{"formula": "triclinic C23H11F5Te2S2", "sg": "No. 2", "xc": "HSE06+D3(BJ)", "remark": "doubtful", "orientationally averaged effective hole mass (harmonic average) [m₀]": 3.239}
{"formula": "monoclinic ordered TlBr0.8I0.2", "sg": "No. 12", "xc": "DFT (PBEsol)", "remark": "doubtful", "orientationally averaged effective hole mass (harmonic average) [m₀]": 0.355}